We ran transition-state theory on HSE06//r2SCAN+rVV10 with r2SCAN+rVV10's prefactor on a single Ag adatom on bare GaN(10-10) (remark: the same calculation in r2SCAN+rVV10 missed its lab check on barriers; the prefactor is assumed, and may be tenfold off) and found that its site-to-site jump frequency per path along the second-easiest direction at 25 °C is 690 s⁻¹, its site-to-site jump frequency per path along the second-easiest direction at 100 °C is 57000 s⁻¹, its site-to-site jump frequency per path along the second-easiest direction at 250 °C is 8.7e+06 s⁻¹ and its site-to-site jump frequency per path along the second-easiest direction at 400 °C is 1.4e+08 s⁻¹.